First-principles data

r²SCAN gives N<sub>i</sub>-Ge<sub>Si</sub> in Si-I (charge +1, Cs symmetry, local vibrational mode: the highest of 2, mainly a stretch of Si-N) a fractional contribution of the defect's nitrogen atom to the kinetic energy of the mode of 0.71, a mode KE fraction on one Si (1.70 Å from defect N) of 0.27 and a vibration angle of the defect's N atom from a ⟨100⟩ direction of 17 degrees.